{"compound": "cubic TaFeRuAl", "space_group": "F-43m", "method": "HSE", "calculated band gap [eV]": 1.2}
{"compound": "cubic NaSr3GeSe3", "space_group": "I-43m", "method": "r²SCAN", "calculated band gap [eV]": 1.7}
{"compound": "tetragonal BaAg2Se2", "space_group": "I4/mmm", "method": "r2SCAN+rVV10", "calculated band gap [eV]": 1.2}
{"compound": "tetragonal TlInCl2", "space_group": "P4mm", "method": "HSE", "calculated band gap [eV]": 1.8}